First-principles data

Calculations on Rh4NiMn5 (No. 156) with PET-OMat-S (machine-learned potential) yield an E_form of -0.02 eV per atom. With r²SCAN+rVV10, we obtain for CrPt2 (No. 71) (remark: not the ground state; doubtful) an E_form of -0.10 eV per atom. Calculations on Cd2MgSSe2 (P-3m1) with DFT-r2SCAN yield an E_form of -0.93 eV per atom. With rVV10, we obtain for C10H4N2S2 (P21/c) an E_form of 0.09 eV per atom. Calculations on U2Cu4Bi5 (No. 139) with PET-OMat-S (machine-learned potential) (remark: not the ground state) yield an E_form of 0.13 eV per atom. With HSE06+D3(BJ), we obtain for Hf3S3Se2Te (Cm) (remark: doubtful: it includes the strain energy of another functional's geometry) an E_form of -1.39 eV per atom. With DFT-HSE06, we obtain for ordered Ta0.75Nb0.25Al3 (No. 229) (remark: doubtful: it includes the strain energy of another functional's geometry) an E_form of -0.22 eV per atom. Calculations on Nb6Mo5Ni (No. 71) with SevenNet-0 (machine-learned potential) yield an E_form of -0.20 eV per atom. With PET-OMat-S (machine-learned potential), we obtain for In3S4 (No. 12) an E_form of -0.49 eV per atom. With AM05, we obtain for NaHg2InS4 (No. 8) an E_form of -0.54 eV per atom. With DFT-r2SCAN, we obtain for TaMoCo5Cu (P4/mmm) an E_form of 0.09 eV per atom. With PET-MAD-S 1.6 (machine-learned potential), we obtain for Pt3Au5 (No. 65) (remark: doubtful: it relaxed to a cell whose proportions differ from the given one's by over 8%) an E_form of 0.05 eV per atom. With DFT-r2SCAN, we obtain for ordered HfCo2Mg0.5Zn0.5 (No. 38) (remark: doubtful: it includes the strain energy of another functional's geometry) an E_form of -0.16 eV per atom. Calculations on GaAl4N2P3 (No. 160) with DFT (LDA) (remark: doubtful: it includes the strain energy of another functional's geometry) yield an E_form of -0.68 eV per atom. Calculations on TiNbC (No. 156) (P3m1 ordered phase, 25% dissimilar pairs) with DFT-HSE06 (remark: doubtful: it includes the strain energy of another functional's geometry) yield an E_form of -0.69 eV per atom. With DFT-PBEsol, we obtain for Pd5AuBi4 (No. 71) an E_form of -0.18 eV per atom. With DFT-r2SCAN, we obtain for Sr4AuAg3 (No. 25) an E_form of -0.43 eV per atom. With rev-vdW-DF2, we obtain for SnPt2S4Se2 (No. 156) an E_form of -0.42 eV per atom. Calculations on PbVF6 (No. 148) with DFT-PBEsol (remark: doubtful) yield an E_form of -2.72 eV per atom. Calculations on K2PdHg2Cl8 (No. 12) with DFT-r2SCAN (remark: doubtful: it includes the strain energy of another functional's geometry) yield an E_form of -1.25 eV per atom. Calculations on PtInPb (No. 129) with DFT-PBEsol yield an E_form of -0.33 eV per atom. With MS-PBEl, we obtain for ZrMoS4 (No. 12) (remark: doubtful: it includes the strain energy of another functional's geometry) an E_form of -0.89 eV per atom. With RPA@r²SCAN, we obtain for AuCu2Mg (No. 119) an E_form of -0.22 eV per atom. With rVV10, we obtain for SnMoS2Se2 (No. 12) an E_form of -0.40 eV per atom.